Simulation summary

Zn at the Σ5 symmetric tilt grain boundary on the (210) plane with [001] tilt axis in fcc Rh, substituting for Rh 1.1 Å from the boundary plane, one solute atom per 0.81 nm² by r2SCAN meta-GGA (remark: this method missed its lab check) → solute segregation energy, referenced to a substitutional site in bulk Rh (negative values favour segregation) -0.24 eV